LiMgRbSe2 in I-4m2 | TM | orientationally averaged effective hole mass (harmonic average): 1.076 m_0
CsYTlInI6 in R3 | r2SCAN+SOC | orientationally averaged effective hole mass (harmonic average): 0.888 m_0 | energy of mixing ΔE_mix (reference states: CsYTl2I6 and CsYIn2I6, both in space group R3): -1.008 meV per atom
CdLiRbTe2 in I-4m2 | PBEsol | orientationally averaged effective hole mass (harmonic average): 0.364 m_0 | Hill-averaged shear modulus G_H: 10.64 GPa | Young's modulus (Voigt–Reuss–Hill average): 27.24 GPa | C11: 46.97 GPa | C12: 7.38 GPa
LaLuO6Y2 in P3m1 | WC | orientationally averaged effective hole mass (harmonic average): 1.198 m_0
CaMg5Sb4 in P-3m1 | r²SCAN | orientationally averaged effective hole mass (harmonic average): 0.237 m_0
AlF6Sc in R-3 | r²SCAN (remark: doubtful) | orientationally averaged effective hole mass (harmonic average): 7.274 m_0
AlAuS2 in P4_2/m | r²SCAN | orientationally averaged effective hole mass (harmonic average): 0.904 m_0
I2NaTl in R3m | LDA | orientationally averaged effective hole mass (harmonic average): 0.628 m_0
CaO8Tc2 in P-3m1 | rVV10 (remark: doubtful) | orientationally averaged effective hole mass (harmonic average): 3.154 m_0
AlCa2O6Ta in Fm-3m | LDA | orientationally averaged effective hole mass (harmonic average): 1.116 m_0
YAlN2 in C2/m | r²SCAN | orientationally averaged effective hole mass (harmonic average): 1.050 m_0 | Hill-averaged shear modulus G_H: 62.46 GPa | Young's modulus (Voigt–Reuss–Hill average): 161.6 GPa | Poisson's ratio from the Hill-averaged bulk and shear moduli: 0.294 | longitudinal sound speed in the polycrystalline material: 7.072 km s⁻¹
AlCLuO in R-3m | LDA | orientationally averaged effective hole mass (harmonic average): 0.400 m_0